Calculated properties

At the ωB97X-D3(BJ) level, gaseous Ru(PH3)⁺ (quartet, cation of: (phosphine)ruthenium) shows a q$_{Hirshfeld}$(Ru) of 0.64 e, a phosphine ligand charge (Hirshfeld) of 0.36 e, a Hirshfeld N$_{α}$ − N$_{β}$ for the Ru atom of 2.93 and a Hirshfeld ρ$_{spin}$(PH₃) of 0.07. At the ωB97X-D3(BJ) level, gaseous RuH2(CO)4 (name: tetracarbonyldihydridoruthenium) shows a q$_{Hirshfeld}$(Ru) of 0.19 e, a per-atom H Hirshfeld charge of -0.08 e, a lowest Hirshfeld charge on any carbonyl ligand of -0.02 e and a most positive carbonyl ligand charge (Hirshfeld) of 0.00 e. At the ωB97X-D3(BJ) level, gaseous RuH(CO)⁻ (triplet, anion of: carbonylhydridoruthenium) (remark: a ground state's spin is unsure) shows a q$_{Hirshfeld}$(Ru) of -0.23 e, a q$_{Hirshfeld}$(H) of -0.32 e, a CO ligand charge (Hirshfeld) of -0.45 e, a Hirshfeld N$_{α}$ − N$_{β}$ for the Ru atom of 2.15, a Hirshfeld N$_{α}$ − N$_{β}$ for the H atom of 0.00 and a carbonyl ligand Hirshfeld spin population of -0.15. At the ωB97X-D3(BJ) level, gaseous RuF2(CO)4⁺ (doublet, cation of: tetracarbonyldifluororuthenium) shows a q$_{Hirshfeld}$(Ru) of 0.57 e, a per-atom F Hirshfeld charge of -0.22 e, a lowest Hirshfeld charge on any carbonyl ligand of 0.21 e, a most positive carbonyl ligand charge (Hirshfeld) of 0.23 e, a Hirshfeld N$_{α}$ − N$_{β}$ for the Ru atom of 0.65 and a Hirshfeld N$_{α}$ − N$_{β}$ for each F atom of 0.15. According to ωB97X-D3(BJ), gaseous Ru(CO)2⁺ (doublet, cation of: dicarbonylruthenium) has a q$_{Hirshfeld}$(Ru) of 0.72 e, a sum of the C and O Hirshfeld charges in each carbonyl ligand of 0.14 e, a Hirshfeld N$_{α}$ − N$_{β}$ for the Ru atom of 0.99 and a Hirshfeld spin population on each CO ligand of 0.01. According to ωB97X-D3(BJ), gaseous RuO2⁺ (doublet, cation of: ruthenium dioxide) has a q$_{Hirshfeld}$(Ru) of 1.23 e, a per-atom O Hirshfeld charge of -0.12 e, a Hirshfeld N$_{α}$ − N$_{β}$ for the Ru atom of 0.69 and a Hirshfeld N$_{α}$ − N$_{β}$ for each O atom of 0.15. According to ωB97X-D3(BJ), gaseous RuCp(SiH3)(CO)2 (name: dicarbonyl(cyclopentadienyl)(silyl)ruthenium) has a q$_{Hirshfeld}$(Ru) of 0.25 e, a q$_{Hirshfeld}$(Cp) of 0.03 e, a Hirshfeld partial charge on the silyl ligand of -0.17 e and a sum of the C and O Hirshfeld charges in each carbonyl ligand of -0.06 e. According to ωB97X-D3(BJ), gaseous Ru(PMe3)⁺ (quartet, cation of: (trimethylphosphine)ruthenium) has a q$_{Hirshfeld}$(Ru) of 0.53 e, a Hirshfeld charge on the trimethylphosphine ligand of 0.47 e, a Hirshfeld N$_{α}$ − N$_{β}$ for the Ru atom of 2.92 and a Hirshfeld spin population of coordinated trimethylphosphine of 0.08.